DFT results

Formula; Symmetry; Case; Functional; Remark; Result
Ta2NbN3; P-6, no. 174; neutral Ta vacancy defect (Vac_Ta) (6-fold site), supercell size: 36 atoms; DFT-r2SCAN; -; DOS within ~0.4 eV of E_F 0.193 states/eV per atom
SnGe; Fmmm, no. 69; Ge-site Zn (Zn_Ge), 10% Zn-doped, under +3% (001) epitaxial strain; DFT-r2SCAN; -; DOS within ~0.4 eV of E_F 0.394 states/eV per atom
NbVW2S7Se; Pm; -; LDA+SOC; doubtful; DOS within ~0.4 eV of E_F 0.459 states/eV per atom
Ti4Si3Ge; Fmmm, no. 69; -; DFT-r2SCAN; -; DOS within ~0.4 eV of E_F 0.553 states/eV per atom
fluorite-type LaH2; Fm-3m, no. 225; neutral La vacancy defect (Vac_La), supercell size: 48 atoms; DFT-r2SCAN; -; DOS within ~0.4 eV of E_F 0.286 states/eV per atom
Ti2Ga; P63/mmc, no. 194; Ga-site Zn (Zn_Ga), 1 out of 12; DFT-r2SCAN; -; DOS within ~0.4 eV of E_F 1.003 states/eV per atom
HfTa2Nb2C5; Cm, no. 8; neutral C vacancy defect (Vac_C) (site 5 of 5), supercell size: 30 atoms; DFT-PBEsol; -; DOS within ~0.4 eV of E_F 0.342 states/eV per atom
Ru2IrNiSi8; P2/m, no. 10; -; LAK; -; DOS within ~0.4 eV of E_F 0.384 states/eV per atom
Ta2Nb2CN3; P3m1, no. 156; neutral N on the C site (N_C), supercell size: 32 atoms; DFT-PBE; -; DOS within ~0.4 eV of E_F 0.273 states/eV per atom
Sn2GeSi7; Cm, no. 8; neutral Si vacancy defect (Vac_Si) (site 1 of 7), supercell size: 30 atoms; AM05; doubtful: a label or description may not fit the structure that was computed; DOS within ~0.4 eV of E_F 0.199 states/eV per atom
NiAs-type NiBi; -; -; DFT-PBE; -; DOS within ~0.4 eV of E_F 0.700 states/eV per atom
CdSe; P63/mmc, no. 194; -; PBEsol+D3(BJ); doubtful; DOS within ~0.4 eV of E_F 0.061 states/eV per atom
Ni4As3Se5; R3, no. 146; Ni-site Al (Al_Ni) (next to 3 As and 3 Se), 1 out of 8; DFT-PBEsol; -; DOS within ~0.4 eV of E_F 0.484 states/eV per atom
PtNi3Si4; Pm, no. 6; Ni-site Pd (Pd_Ni) (site 3 of 3), 8.33% Pd doping; r2SCAN+SOC; -; DOS within ~0.4 eV of E_F 0.291 states/eV per atom
LiCu2F5; Cmcm; -; revPBE; -; "DOS within ~0.4 eV of E_F 0.346 states/eV per atom; DOS spin polarization near E_F -80.99 %; maximum site-projected spin moment 0.710 μ_B"
antiperovskite Sc3AlC; Pm-3m, no. 221; -; LAK; -; DOS within ~0.4 eV of E_F 0.205 states/eV per atom